Computed values

Crystal, Space group, System, Method, E_vac − EF [eV]
V₂MoSe₆, C2/m, "atomically thin sheet, number of layers: 2", rVV10, 5.33
HfNb2CN2, I4mm, "(110) surface, 8.9 Å film", HISS, 2.87